Within PBEsol, ZnMoF6 (I4/mmm, tetragonal) is found to have a DOS within ~0.4 eV of E_F of 0.514 states/eV per atom, a spin polarisation near the Fermi level of 100 % and a largest single-site spin moment (m_max) of 1.684 μ_B. Within PBEsol, Mg2Sn5S5Se2 (R3m) (on the lattice of Mg2Pb5S5Se2) is found to have a DOS within ~0.4 eV of E_F of 0.064 states/eV per atom. Within r2SCAN, PbSn2HgSe4 (Imma, orthorhombic) (Imma ordering, 46% unlike pairs) (remark: doubtful) is found to have a DOS within ~0.4 eV of E_F of 0.271 states/eV per atom. TaWS2Te2 (P3m1) (-3.6% biaxial strain in the (0001) plane, other dimensions held) was studied in rev-vdW-DF2 (remark: doubtful: the average over energy may be far from the value at the Fermi level itself, and can even change the other way), where its DOS within ~0.4 eV of E_F equals 0.491 states/eV per atom. Ti2CN (P-3m1, trigonal) (P-3m1 ordering, 100% unlike pairs) was studied in TPSS, where its DOS within ~0.4 eV of E_F equals 0.405 states/eV per atom. ScRhCoSi2 (C2, monoclinic) (uniaxial strain ∥ [100]: -1%) was studied in PBEsol, where its DOS within ~0.4 eV of E_F equals 0.506 states/eV per atom, its total energy per atom referenced to zero strain equals 1.219 meV atom⁻¹ and its axial stress under uniaxial loading (tensile positive) equals -2.838 GPa. Within r2SCAN, Mg2Ni10As3P (C2) (+1.5% biaxial strain in the (010) plane) is found to have a DOS within ~0.4 eV of E_F of 0.599 states/eV per atom, a total energy per atom referenced to zero strain of 3.794 meV atom⁻¹ and an average in-plane normal stress (+ tensile, − compressive) of 3.207 GPa. ordered ZrS0.5Se1.25Te0.25 (P3m1, trigonal) (under biaxial strain of -0.5% in the (0001) plane) was studied in SOGGA, where its DOS within ~0.4 eV of E_F equals 0.208 states/eV per atom. Within LDA, Ta2Sn3Se10 (P-3m1, trigonal) is found to have a DOS within ~0.4 eV of E_F of 0.300 states/eV per atom. Within HISS, Magnéli phase Ti9O17 (under biaxial strain of +1% in the (010) plane) is found to have a DOS within ~0.4 eV of E_F of 0.288 states/eV per atom. Cr2TiNbN4 (P2/m, monoclinic) (collinear up-up-down state) was studied in LDA, where its DOS within ~0.4 eV of E_F equals 0.567 states/eV per atom, its spin polarisation near the Fermi level equals 1.54 %, its largest single-site spin moment (m_max) equals 1.801 μ_B and its E − E(FM start) equals 16.93 meV per Cr atom. Within BLYP, CrAu3 (P63/mmc) (spins up-down-up-down) is found to have a DOS within ~0.4 eV of E_F of 0.505 states/eV per atom, a largest single-site spin moment (m_max) of 3.940 μ_B and an E − E(FM start) of 3.827 meV per Cr atom. Sr3MnN3 (P6_3/m, hexagonal) was studied in r2SCAN, where its DOS within ~0.4 eV of E_F equals 0.406 states/eV per atom, its spin polarisation near the Fermi level equals 64.47 % and its largest single-site spin moment (m_max) equals 1.402 μ_B. orthorhombic CaVO3 (at 2 gigapascals) was studied in PBEsol, where its DOS within ~0.4 eV of E_F equals 0.364 states/eV per atom, its spin polarisation near the Fermi level equals 12.35 % and its largest single-site spin moment (m_max) equals 0.181 μ_B. Within r2SCAN, V2PdAuS4 (P312) is found to have a DOS within ~0.4 eV of E_F of 0.459 states/eV per atom. Within WC, Ru6In5Sn (Cmmm, orthorhombic) (under biaxial strain of +2% in the (001) plane) is found to have a DOS within ~0.4 eV of E_F of 1.001 states/eV per atom.